r²SCAN run on Aurivillius-phase Bi2O9SrTa2 (space group Cmc2_1), Ca-on-Bi substitution finished: net atomic charge of Ca from Bader analysis, defect charge state +1 = 1.66 e, net atomic charge of Ca from Bader analysis, defect charge state -1 = 1.64 e
r²SCAN+rVV10 run on orthorhombic Sb2Se3 (space group Pnma), Ca on Sb's site, on the 4c site with 6 Se neighbours at a mean 2.95 Å finished: net atomic charge of Ca from Bader analysis, defect charge state +1 = 1.50 e, net atomic charge of Ca from Bader analysis, defect charge state -1 = 1.50 e